Computed values

At the r2SCAN molecular dynamics level, one impact of a neutral 50 eV Ar atom on free monolayer of h-BN (incident at 30° from the normal, on a line that passes 1.01 Å from N at the top and 0.24 Å from B at the top, slab at 0 K) (remark: not checked against measurements; one trajectory, not a mean) shows a N_broken, slab bonds still broken between remaining atoms after relaxing of 0.00.

According to RPBE molecular dynamics, one impact of a neutral 25 eV Ar atom on Si(111), with one H on each top Si atom, after 5.2 exchanges per nm² of H for Cl (incident along the normal, on a line that passes 1.16 Å from Cl 2.0 Å above the top and 1.16 Å from Si 0.1 Å below the top, slab at 0 K) (remark: not checked against measurements; one trajectory, not a mean) has a N_broken, slab bonds still broken between remaining atoms after relaxing of 1 and a number of bonds created between the surviving slab atoms after relaxation of 1.

At the r2SCAN molecular dynamics level, one impact of a neutral 50 eV Ar atom on clean amorphous Al2O3 surface (impinging along the normal, 0.1 Å from the highest Al atom, its line 0.10 Å from an Al 0.5 Å down from the top and 1.69 Å from an O at the top, 0 K slab) (remark: not checked against measurements; one trajectory, not a mean; a learned potential made the glass) shows a N_broken, slab bonds still broken between remaining atoms after relaxing of 1 and a number of bonds created between the surviving slab atoms after relaxation of 2.